[PET-MAD-S 1.6 (machine-learned potential)] ordered HgSe₀.₅Te₀.₅ (11-20) (space group R3m, rhombohedral), 4.5-Å-thick slab: specific surface energy = 0.2 J m-2
[HSE06] Mg₂Zn₄S₃Te₃ (space group Cm, monoclinic): calculated E_gap = 1.6 eV